[r2SCAN on HSE06 geometries] monoclinic zirconium(IV) oxide, La–Nb complex (LaZr–NbZr), charge -1, spin 1/2, about C1 symmetry, nucleus: O with 3 Zr at 2.08 to 2.35 Å, 1 Nb at 2.25 Å and 1 O at 2.39 Å, 2.25 Å from the atom with the most spin: spin density integrated over the atom's Voronoi cell = 0.028 electrons
[PBEsol on HSE06 geometries] c-elemental silicon, C–Te complex (CSi–TeSi), charge +1, spin 1/2, about C3v symmetry, nucleus: Si with 4 Si at 2.34 to 2.41 Å, 3.76 Å from the atom with the most spin, mean of 6 alike (remark: sensitive to the k-mesh): spin density integrated over the atom's Voronoi cell = 0.009 electrons
[r2SCAN on HSE06 geometries] 3C-carborundum, substitutional Ni impurity at the Si site (NiSi), 3C polytype, charge -1, spin 3/2, about Td symmetry, nucleus: C with 3 Si at 1.85 Å and 1 Ni at 1.98 Å, 1.98 Å from the atom with the most spin, mean of 4 alike: spin density integrated over the atom's Voronoi cell = 0.226 electrons
[HSE06] monoclinic hafnium(IV) oxide (P2_1/c), Al–Ta complex (AlHf–TaHf), charge -1, spin 1/2, about C1 symmetry, nucleus: Hf with 7 O at 2.03 to 2.25 Å, 3.38 Å from the atom with the most spin: spin density integrated over the atom's Voronoi cell = 0.006 electrons, PAW-sphere s spin population of the atom = 0.001 electrons, integrated d spin density inside the atomic PAW sphere = 0.005 electrons